DFT results

crystal; symmetry; method; remark; energy of mixing from HfZr2Cu and HfTa2Cu in the P4/mmm structure [meV/atom]
HfZrTaCu; I4/mmm; HSE; doubtful: the cell and its end members may not have kept one structure; 18.79